First-principles data

Calculations on the reaction GeCl2(g) + H* → GeHCl2* (insertion in a surface bond) at a surface Sn atom next to Ge on hydrogen-terminated Ge(001)-2×1 surface (A = 2.56 nm² per surface cell) with r²SCAN+rVV10 yield a transition-state interatomic distance of the Ge–Sn bond made in the reaction of 2.70 Å, a transition-state interatomic distance of the Ge–H bond made in the reaction of 1.71 Å, a d(Sn–H) at the TS (bond cleaved) of 2.23 Å and a lower-bound estimate of the transition structure's imaginary frequency of 233 cm^-1.